Calculated properties

Ga4P2AsSb (Pm), neutral Ga-on-P antisite (site 1 of 2), 32-atom cell, from the pure elements / mBEEF (remark: doubtful: it includes the strain energy of another functional's geometry) / defect formation enthalpy ΔHf: 1.9 eV
Bi2GaY6 (P-62m, hexagonal), neutral vacant Y site (12-fold site), 27 atoms/cell / DFT (r2SCAN) / DOS near EF (about ±0.4 eV): 1.084 states/eV per atom
Pd6Sb2Sn (P-62m, hexagonal), (10-10)-oriented surface, film 12.9 angstroms in thickness / hybrid DFT (HSE06) (remark: doubtful: it includes the strain energy of another functional's geometry) / surface formation energy: 1.0 J/m^2
D019 AlTi3, (10-11)-oriented surface, film 10.1 angstroms in thickness / EAM (force field) / surface formation energy: 1.5 J/m^2
Ge3N4 (I41/amd, tetragonal), Ru-for-Ge substitution (6-fold site), 1/12 substitution / DFT-PBEsol / total spin magnetic moment of the cell: 2 μ_B / largest local magnetic moment (spin contribution): 1.138 μ_B
TaWS2Se2, As substituting for Se (next to 1 Ta and 2 W) in a sheet, 1 in 12 / DFT (r2SCAN) (remark: doubtful) / vacuum work function: 5.8 eV
RhPdNiAl (F-43m), Zn substituting for Ni, 1 in 8 / DFT (r2SCAN) / DOS near EF (about ±0.4 eV): 0.615 states/eV per atom / spin polarization near the Fermi level: -60.81 % / largest local magnetic moment (spin contribution): 0.905 μ_B
pseudobrookite MgO5Ti2, Ir-for-Ti substitution, 1/12 substitution / MACE-MPA-0 (machine-learned potential) / energy of substitution: 8.3 eV
ordered PtSe1.6Te0.4 (P-1, triclinic) / rVV10 / DOS near EF (about ±0.4 eV): 0.341 states/eV per atom
AuGa2Pt (Pmc21, orthorhombic) / hybrid DFT (HSE06) / DOS near EF (about ±0.4 eV): 0.227 states/eV per atom
V6Au, (10-10) film, about 10 Å thick ({541} on the underlying cubic axes), with Mn for the outermost V / BEEF-vdW / vacuum work function: 4.6 eV
Cu2HgGeSSe3 (Cm), Ag substituting for Cu, 1 in 8 / DFT (r2SCAN) / energy of substitution: 0.3 eV
Pd5PtY2 (Pbam, orthorhombic), neutral Kr interstitial, 32 atoms/cell / DFT (r2SCAN) / DOS near EF (about ±0.4 eV): 0.359 states/eV per atom
ordered GaAs0.8Sb0.2 (I-4, tetragonal) / DFT-PBEsol / calculated widest gap in the density of states around EF: 0.288 eV / calculated occupied-unoccupied gap: 0.288 eV
Ba3MgY3Se8 (R-3m), neutral Se interstitial, 30-atom cell, from the pure elements / DFT (r2SCAN) / defect formation enthalpy ΔHf: 0.5 eV
ClH2I3Y2 (P3m1, trigonal), neutral I antisite on the Cl site, 32-site supercell, all Δμ = 0 relative to the elemental phases / HSE06+D3(BJ) (remark: doubtful: it includes the strain energy of another functional's geometry) / defect formation enthalpy ΔHf: 0.6 eV
Sr2TaNb4CO8 (Fmm2), middle pair / hybrid DFT (HSE06) / DOS near EF (about ±0.4 eV): 0.132 states/eV per atom
Ru3Co2Ni (P3m1), (11-20) surface, 5.3 Å film / DFT-PBEsol / surface formation energy: 3.2 J/m^2
Al5CuNi6 (Immm, orthorhombic) / DFT-PBEsol / incompressibility: 177 GPa
AuCuIn6La6Pt4 (P-62m, hexagonal) / WC / DOS near EF (about ±0.4 eV): 0.598 states/eV per atom
BiCl6Li2Rb (R-3, rhombohedral), (11-20)-oriented surface, film 9.9 angstroms in thickness / DFT (r2SCAN) (remark: doubtful: the cell's symmetry or starting geometry may have kept it from a lower structure) / calculated electronic band gap: 3.7 eV
HgS3Zn2 (P1, triclinic) / r2SCAN+D3(BJ) (remark: doubtful: the cell and its end members may not have kept one structure) / ΔE_mix vs. P3221 HgS and P3221 ZnS: 45.27 meV per atom
Ga2InSeTe2 (Cm, monoclinic), 2D sheet, 2-layer / rev-vdW-DF2 / hole effective mass (harmonic mean over directions): 0.486 mₑ
ε-Ti2N (P42/mnm), (001) surface, 7.5 Å film / DFT (LDA) (remark: doubtful: it includes the strain energy of another functional's geometry) / surface formation energy: 3.1 J/m^2
ZrCuSi (Pnma), Mn substituting for Cu, 1 in 8 / hybrid DFT (HSE06) / DOS near EF (about ±0.4 eV): 0.326 states/eV per atom
Al2Ca3O6 (I4/mmm, tetragonal), (101)-oriented surface, film 3.6 angstroms in thickness / HISS / ionization potential (IP): 7.1 eV
Al6Ni (R-3, rhombohedral) / DFT-PBEsol / DOS near EF (about ±0.4 eV): 0.393 states/eV per atom
Co2La (P6/mmm, hexagonal), (11-20)-oriented surface, film 3.9 angstroms in thickness / DFT-PBEsol / vacuum work function: 3.6 eV
AsCuIn2Se2 (I-4m2, tetragonal), (100)-oriented surface, film 8.4 angstroms in thickness / DFT (r2SCAN) / average nearest-neighbour interatomic distance: 2.503 angstrom / height difference between the highest and lowest nuclei in the film: 7.189 angstrom / shortest interatomic distance: 2.352 angstrom
Ta2WMoS8 (P3m1) / DFT-PBEsol / DOS near EF (about ±0.4 eV): 0.328 states/eV per atom
CaMg8Al4 (C2/m), neutral Ca interstitial, 26-atom cell, from the pure elements / MS-B86bl (remark: doubtful: it includes the strain energy of another functional's geometry) / defect formation enthalpy ΔHf: 2.4 eV
AsNZr2, film, in (110) orientation,, parent-cubic {100} orientation, with a thickness of about 8 Å / DFT-PBEsol / cell length a: 5.039 angstrom / b-axis length: 5.060 angstrom / average nearest-neighbour interatomic distance: 2.340 angstrom / height difference Δz between the highest and lowest atoms: 6.141 angstrom